Formula, System, Theory, Remark, Energy relative to the wurtzite phase [meV per formula unit]
"layered hexagonal phase of GaN containing calcium at 16.7% and zirconium at 16.7% of the cation sites, constrained to stay flat", "σ = 0, single SQS configuration, Ga32Ca8Zr8N48", HSE06 on r2SCAN+rVV10 geometries, not checked against measurements, 244.5